Q: What does PBEsol give for the Si impurity on the (111) surface of cubic aluminum (space group Fm$\bar{3}$m, cubic) (Si substituting for a surface-layer Al atom at the foot of the close-packed B-type step (triangular microfacet) on unreconstructed vicinal (332), terrace width 13.1 Å, one Si per 8.5 Å of step) (remark: converged only to about 0.04 eV)?
A: The change in work function (Φ − Φ$_{clean}$) is 0.02 eV.